Computed values

## ordered Mg0.75Zn0.25O (#12)
PBE results
bulk modulus B: 150 GPa

## Li3Mg (#225)
PET-OMAD-S (machine-learned potential) results
bulk modulus B: 19 GPa

## YAlN2 (#156)
MACE-MPA-0 (machine-learned potential) results
bulk modulus B: 180 GPa

## SnSiO4 (I-4)
PBEsol results
bulk modulus B: 19 GPa